Calculated properties

formula, system, theory, remark, interatomic distance of the I-Si bond (adsorbate to substrate) [Å], "height along the surface normal, measured from the adsorbate-free slab's topmost heavy atom [Å]"
Si(100)-(2×1) with the dangling bond of every dimer atom saturated by one Cl, "I atom (bonded to Si of the surface) of reacted TiI4 (split into ClI3Ti (with Cl from the slab, with no bond to the surface) and I (on Si)), coverage 0.85 × 10¹⁴ cm⁻²", r²SCAN+rVV10, other products may be lower, 2.45, 0.4